First-principles data

With r²SCAN+rVV10//rev-vdW-DF2, we obtain for the reaction CH2CHCHCH* + O* → CH2CHCCH* + OH* on the Rh(100) surface (remark: not checked against measurements) a reaction energy for separately adsorbed reactants and products of -0.42 eV.

Calculations on the reaction Ge-S + H2S → Ge-SH + H-S of one molecule with one Ge-S bond in a-GeS2 (attack at the Ge of one GeS4 unit, 2.26 Å bond taken as typical, leaving S shared by 2 Ge with a bridging angle of 82°) with r²SCAN+rVV10 (remark: this method missed its lab check on reaction energies; a learned potential made the glass) yield a ΔEr with respect to the isolated gas molecule and the empty glass host (exothermic if < 0) of 0.18 eV.

Calculations on the reaction Al(CH3CH(CH2)CH3)(Me-amd)* → Al(Me-amd)* + CH3CH(CH2)CH3* on Al/Cu-terminated η2-CuAl(001) (axes b < c < a) (Me-amd: N,N'-dimethylacetamidinate) with rev-vdW-DF2 (remark: this method puts whole depositions too far uphill) yield a reaction energy for separately adsorbed reactants and products of 0.60 eV.

With HSE06-D3(BJ)//r²SCAN+rVV10 with a CCSD(T) cluster correction, we obtain for the etch step (*Si)SiF3 + F(g) → *Si• + SiF4(g) (F• breaking the last Si-Si back bond) on Si(111), with one H on each top Si atom (1.15 nm² cell) (remark: not checked against measurements) an energy change of reaction, separated reactants to products after desorption of -3.74 eV.

Calculations on the reaction NH2NH* → NH2* + NH* on Ir(100) with optB88-vdW//rev-vdW-DF2 (remark: not checked against measurements) yield a reaction energy for separately adsorbed reactants and products of -1.54 eV.

Calculations on the reaction SiH3* → SiH2* + H* (further dissociation; following SiH3(NiPr2) → SiH3* + NiPr2*; the grafted Si is bonded to one Ge of the surface) on unpassivated Ge(100) p(2×2) surface with buckled dimers (1.28 nm² surface cell) with RPBE//r²SCAN+rVV10 (remark: not checked against measurements; a state may be no true minimum) yield an energy of the products relative to the reactants of 0.60 eV.

Calculations on the reaction Al(N(CH3)2)(EtCp)* → Al(EtCp)* + N(CH3)2* on Al-terminated Ni2Al3(10-11) with optB88-vdW//rev-vdW-DF2 (remark: this method puts whole depositions too far uphill) yield a reaction energy for separately adsorbed reactants and products of 0.00 eV.

Calculations on the reaction Ti(NMe2)3* → Ti(NMe2)2* + NMe2* (further dissociation; following Ti(NMe2)4 → Ti(NMe2)3* + NMe2*; the grafted Ti is bonded to four Mo of the surface) on bare Mo(110) (1.12 nm² cell) with r²SCAN+rVV10 (remark: not checked against measurements) yield an energy of the products relative to the reactants of 0.41 eV.